Simulation summary

According to r2SCAN+rVV10, 1T-NiTe2 has a volumetric mass density of 7.68 g/cm3, an E_coh of 3.55 eV atom⁻¹ and an electronic DOS g(E_F) of 0.516 per eV per atom. As measured, it has a density of 7.73 g/cm³ (melonite, natural mineral, composition may vary towards NiTe).